| compound | case | functional | remark | thermodynamic threshold (T = 0 K) [eV] |
|---|---|---|---|---|
| loss of neutral SiH2 on electron ionization of gaseous SiH2(NiPr2) to leave a rearranged NiPr2⁺ cation and 2 free electrons | - | ωB97M-V//ωB97X-D3(BJ) | not checked against measurements | 7.90 |
| gas-phase electron-impact dissociative ionization e + C2F4 → C2F3⁺ + F + 2e | parent molecule: tetrafluoroethylene | B2GP-PLYP-D3(BJ)//ωB97X-D3(BJ) | this method's mean absolute error is over its lab check's limit; a ground state's spin is unsure | 15.30 |